Calculated properties

At the optB88-vdW//rev-vdW-DF2 level, Mo(CH₂CHCHCH₂)₃ on Mo(110) with 1.7 preadsorbed CH₂CHCHCH₂ per nm² (1.75 nm² cell) (remark: the same calculation in rev-vdW-DF2 missed its lab check on clean surfaces; an adsorbed state may be short-lived) shows a ΔΔE_ads vs. clean surface (positive = weaker binding) of 2.52 eV.
According to optB88-vdW//rev-vdW-DF2, C2H5 adsorbed on Rh(111) precovered with 2.5 Me-amd per nm² (1.57 nm² cell, Me-amd: N,N'-dimethylacetamidinate) (remark: the same calculation in rev-vdW-DF2 missed its lab check on clean surfaces; the clean surface's cell may differ in width) has a ΔΔE_ads vs. clean surface (positive = weaker binding) of 0.00 eV.